First-principles data

- (100)-oriented PtAl$_3$ surface in Pnma, 3.4 Å film: HSE12s computed band gap 0.00 eV
- ZnSi3O7 in Cc: DFT-r2SCAN lattice parameter along the a axis 6.945 Å, b 7.867 Å, lattice constant c 9.155 Å
- (11-20)-oriented YScCSe surface in R3m, 3.6 Å film: DFT-r2SCAN computed band gap 1.61 eV
- CeZnPO in R-3m, neutral O vacancy, 32-atom cell: DFT-PBEsol average nearest-neighbor outward relaxation at the defect site 0.101 Å, largest host-atom relaxation distance 0.110 Å